- MgZn2Te3 (Imm2): PBEsol Debye temperature from elastic constants 206.4 K
- TaCoNiAl5 (Pmm2): PBEsol Debye temperature from elastic constants 492.3 K
- HfV4Mo (Cmmm), cell parameters taken from TiV4Mo: PBEsol Debye temperature from elastic constants 382.4 K
- WSnPt2S8 (C2/m): GFN1-xTB (tight binding) Debye temperature from elastic constants 163.5 K
- K2PbTa2O7 (I4/mmm): PBEsol Debye temperature from elastic constants 383.9 K
- CsNa2Sb (R-3m): PBEsol Debye temperature from elastic constants 161.7 K
- Lu2SnSe (R-3m): PBEsol Debye temperature from elastic constants 187.1 K
- Al4NP2Sb (Pm): PET-MAD-S 1.6 (machine-learned potential) Debye temperature from elastic constants 447.0 K
- TiZnGa2 (P4/mmm): HSE03 Debye temperature from elastic constants 432.9 K
- Ca2MgAu2 (Immm): r2SCAN Debye temperature from elastic constants 202.9 K
- Hf3Sc2In3 (Immm): PBEsol Debye temperature from elastic constants 271.2 K
- MoPdSi (Pnma): PBEsol Debye temperature from elastic constants 412.5 K